Computed values

clean platinum (111) surface, ordered monolayer of the phosphonic acid C11H25O4P (R-PO(OH)2 → RPO3H* + ½ H2, R = 11-hydroxyundecyl) by rev-vdW-DF2 (remark: this kind of calculation missed its lab check; at one density or more, includes a rearrangement of the surface) → grafting density giving the lowest per-molecule energy (of 3.75, 4.28 and 5) 3.75 molecules/nm²
uncoated rutile-phase SnO$_{2}$(110), ordered monolayer of C6H6O (R-OH → RO* + H*, R = phenyl, H* on a surface anion) by BEEF-vdW on rev-vdW-DF2 geometries (remark: this kind of calculation missed its lab check; sensitive to the slab's thickness) → grafting density giving the lowest per-molecule energy (of 2.33, 3.11 and 4.66) 2.33 molecules/nm²
uncoated rutile-phase GeO$_{2}$(110), ordered monolayer of the carboxylic acid C13H26O2 (R-COOH → RCOO* + H*, R = dodecyl, H* on a surface anion) by optB88-vdW on rev-vdW-DF2 geometries (remark: this kind of calculation missed its lab check; sensitive to the slab's thickness; at one density or more, protons moved, so the layer isn't quite the equation's product) → grafting density giving the lowest per-molecule energy (of 2.8, 3.74 and 4.2) 3.74 molecules/nm²
anatase-type TiO$_{2}$ with a clean exposed (101) plane, ordered monolayer of the phosphonic acid C12H24F3O3P (R-PO(OH)2 → RPO3H* + H*, R = 12,12,12-trifluorododecyl, H* on a surface anion) by BEEF-vdW on rev-vdW-DF2 geometries (remark: this kind of calculation missed its lab check; at one density or more, protons moved, so the layer isn't quite the equation's product) → grafting density giving the lowest per-molecule energy (of 2.58, 3.45 and 3.88) 2.58 molecules/nm²